Simulation summary

Mg$_2$ZnSeS$_2$ [Cmc2$_1$]
functional: r²SCAN, at 300 K with vibrations
volume at 300 K with vibrations by r2SCAN: 22.93 Å³ per atom

Mn$_3$O$_5$(OH) [Pnma], (101) face
functional: r²SCAN
surface energy: 0.6 J/m2

Ti$_4$Rh$_3$ [R$\bar{3}$]
functional: r²SCAN
energy of formation: -0.7 eV/atom

Ba$_3$GeO$_4$ [Pmn2$_1$]
functional: r²SCANh
computed band gap: 3.5 eV

1T-RhTe2 [P-3m1]
functional: r²SCAN, from the Fermi surface
mean plasma frequency in r2SCAN: 5.39 eV

Hf3Si2 [P4/mbm]
functional: Eliashberg theory (on r²SCAN's linear response, with PBEsol's spin-orbit correction)
Sommerfeld coefficient γ in r2SCAN, with any correction for spin-orbit coupling: 11.11 mJ/(mol K²)
superconducting temperature by anisotropic Eliashberg theory in r2SCAN, with any correction for spin-orbit coupling: 0.4 K
electron-phonon coupling λ: 0.39
superconducting temperature by isotropic Eliashberg theory: 0.3 K
London penetration depth without defects in r2SCAN, with any correction for spin-orbit coupling: 68 nm
coherence length without defects in r2SCAN, with any correction for spin-orbit coupling: 1193 nm

Rb$_3$AlO$_3$ [C2/m]
functional: Boltzmann equation in r²SCAN
share of the lattice thermal conductivity that is tunnelling between modes at 300 K by the Boltzmann equation in r2SCAN: 25.00 %
ratio of the lattice thermal conductivity in r2SCAN at 300 K in the best direction to that in the worst: 1.69
lattice thermal conductivity in r2SCAN at 300 K in the worst direction: 0.82 W/(m K)
mean width of the phonons, as a share of their frequency, in r2SCAN at 300 K: 6.0 %
mean lattice thermal conductivity at 300 K by the Boltzmann equation in r2SCAN: 1.04 W/(m K)

Cr2S3 [P-31c]
functional: r²SCAN
energy of formation: -1.0 eV/atom
lab value: Cr2S3 (phase not stated): formation enthalpy -432.3 kJ/mol (298.15 K)

NaAuSe$_2$ [P2$_1$/c]
functional: HSE06 with spin-orbit coupling
inversion energy by HSE06 (negative if inverted): 2.14 eV
band gap by HSE06 with spin-orbit coupling: 1.56 eV
topological band gap by HSE06: 0.00 eV

Li$_2$Cu$_3$ [I4/mmm]
functional: r²SCAN, from the optical spectrum
plasma energy of the free electrons: 7.48 eV

MgCd3Se4 [P-43m]
functional: r²SCAN
bulk modulus: 51 GPa

hexagonal antiperovskite Ba$_3$BiN
functional: HSE
computed band gap: 1.5 eV